Simulation summary

Within HSE, La on Hf's site next to interstitial H in HfSiO4 (I41/amd) (charge +1, spin 1/2, about C1 symmetry, nucleus: O with 1 Si at 1.66 Å and 2 Hf at 2.19 to 2.30 Å, 2.24 Å from the atom with the most spin) (remark: the defect's images may have set the spin's place; the sign means little, as η is near 1) is found to have a quadrupole coupling eQVzz/h of ¹⁷O of 4.31 MHz and a field-gradient asymmetry η of 0.92.